TiV2W in Immm, -1% biaxial strain in the (100) plane
functional: r2SCAN
distance from Ti to its farthest first-shell neighbor: 3.127 Å
lattice strain perpendicular to the (100) planes: 0.938 %